Calculated properties

| Crystal | Space group | Case | Theory | Volume [Å³/atom] |
|---|---|---|---|---|
| Al2PSb | R3m | at 8 GPa | r²SCAN+D3(BJ) | 22.2 |
| orthorhombic ordered Sn0.25Ge0.25Si0.5O2 | Pmmm, no. 47 | - | DFT-PBEsol | 9.4 |